[r2SCAN+D3(BJ)] monoclinic CdSb2Se4 (space group #12), substitutional Hf impurity at the Sb site, 1 out of 12: theoretical largest gap near E_F = 0.728 eV, theoretical energy separation between the highest filled and lowest empty states = 0.000 eV